Computed values

At the r2SCAN meta-GGA level, Hf6AgAs2 (space group P-62m, hexagonal) shows a ħω_p (intraband, unscreened) of 3.35 eV, a smallest principal Drude plasma energy ħω_p of 2.15 eV, a first (lowest) plasmon energy of 18.01 eV, a fraction of incident sunlight absorbed by an opaque specimen of 45 %, a VLT (10 nm film) of 22 % and a hyperbolic window width of 0.00 eV. At the r2SCAN meta-GGA level, SrMg5In6 (space group Cmmm) shows a ħω_p (intraband, unscreened) of 6.30 eV, a smallest principal Drude plasma energy ħω_p of 5.93 eV, a first (lowest) plasmon energy of 11.25 eV, a −Re(ε)/Im(ε) at a wavelength of 633 nm of 1.4, a fraction of incident sunlight absorbed by an opaque specimen of 19 % and a VLT (10 nm film) of 22 %. At the r2SCAN meta-GGA level, ScZnAl (space group P-6m2, hexagonal) shows a ħω_p (intraband, unscreened) of 5.03 eV, a smallest principal Drude plasma energy ħω_p of 4.77 eV, a first (lowest) plasmon energy of 14.47 eV, an interband absorption onset energy of 0.36 eV, a −Re(ε)/Im(ε) at a wavelength of 633 nm of 0.09 and a fraction of incident sunlight absorbed by an opaque specimen of 45 %. According to r2SCAN meta-GGA, Eu2SiN3 (space group Cmce, orthorhombic) has a ħω_p (intraband, unscreened) of 1.00 eV, a smallest principal Drude plasma energy ħω_p of 0.69 eV, a fraction of incident sunlight absorbed by an opaque specimen of 80 %, a VLT (10 nm film) of 72 %, a hyperbolic window width of 0.00 eV and a mean imaginary part of the interband dielectric function from 800 to 2500 nm of 2.1. At the r2SCAN meta-GGA level, Sr2Pd3AuGa4 (space group P-4m2, tetragonal) shows a ħω_p (intraband, unscreened) of 4.83 eV, a smallest principal Drude plasma energy ħω_p of 3.78 eV, a first (lowest) plasmon energy of 11.79 eV, a −Re(ε)/Im(ε) at a wavelength of 633 nm of 1.2, a fraction of incident sunlight absorbed by an opaque specimen of 27 % and a VLT (10 nm film) of 37 %. At the r2SCAN meta-GGA level, La3Mg7Ir4 (space group C2/m, monoclinic) shows a ħω_p (intraband, unscreened) of 2.95 eV, a smallest principal Drude plasma energy ħω_p of 2.53 eV, a first (lowest) plasmon energy of 12.86 eV, a −Re(ε)/Im(ε) at a wavelength of 633 nm of 0.12, a fraction of incident sunlight absorbed by an opaque specimen of 39 % and a VLT (10 nm film) of 23 %. According to r2SCAN meta-GGA, D03 Fe3Ga (space group Fm-3m, cubic) has a ħω_p (intraband, unscreened) of 6.48 eV, a first (lowest) plasmon energy of 16.26 eV, a −Re(ε)/Im(ε) at a wavelength of 633 nm of 0.16, a fraction of incident sunlight absorbed by an opaque specimen of 38 %, a VLT (10 nm film) of 26 % and a mean imaginary part of the interband dielectric function from 800 to 2500 nm of 15. According to r2SCAN meta-GGA, MgPd9Ga2 (space group P4/mmm, tetragonal) has a ħω_p (intraband, unscreened) of 4.51 eV, a smallest principal Drude plasma energy ħω_p of 4.17 eV, a −Re(ε)/Im(ε) at a wavelength of 633 nm of 0.09, a fraction of incident sunlight absorbed by an opaque specimen of 35 %, a VLT (10 nm film) of 17 % and a hyperbolic window width of 0.00 eV.